La2NiIrO6 (P-1); r2SCAN+U; average net Bader charge per La atom: 2.15 e; average net Bader charge per Ni atom: 1.35 e; average net Bader charge per Ir atom: 1.69 e; average net Bader charge per O atom: -1.22 e
CsAgUTe3 (Cmcm); r2SCAN+rVV10; average net Bader charge per Cs atom: 0.77 e; average net Bader charge per Ag atom: 0.02 e; average net Bader charge per U atom: 1.79 e; average net Bader charge per Te atom: -0.86 e
C18H15ClN2O2S (P-1); r2SCAN+rVV10; average net Bader charge per C atom: 0.10 e; average net Bader charge per H atom: 0.08 e; average net Bader charge per O atom: -1.39 e; average net Bader charge per N atom: -1.29 e; average net Bader charge per S atom: 2.63 e; average net Bader charge per Cl atom: -0.25 e
MgNi4Sn5 (C2/m); r2SCAN meta-GGA; average net Bader charge per Mg atom: 1.59 e; average net Bader charge per Ni atom: -0.55 e; average net Bader charge per Sn atom: 0.12 e